Simulation summary

1. amorphous InGaZnO4 quenched at 270 K/ps, O atom (bonded to 1 In and 3 Zn; 3.61 Å from the defect) at interstitial H (charge -1; as a hydroxyl; nearest metals In at 2.5 Å, In at 2.5 Å, In at 2.8 Å, Zn at 2.8 Å and In at 3.0 Å): LAK on r2SCAN geometries (remark: such values missed their lab check; a learned potential made the glass; metals trap two of the electrons, and in HSE06 such forms are almost never as stable as charge +1) ¹⁷O quadrupolar coupling constant C_Q 1.36 MHz
2. a-InGaZnO (In:Ga:Zn = 2:1:1), O atom (bonded to 3 In and 1 Zn; to 3 In without the defect; 3.72 Å from the defect) at an O vacancy holding one H (charge +1; as H on metal; the missing O was bonded to 1 In, 1 Ga and 2 Zn; nearest metals In at 1.9 Å, Zn at 2.0 Å, Zn at 2.1 Å, Ga at 2.2 Å and Ga at 3.6 Å): HSE06 on r2SCAN geometries (remark: such values missed their lab check; a learned potential made the glass) ¹⁷O quadrupolar coupling constant C_Q 4.31 MHz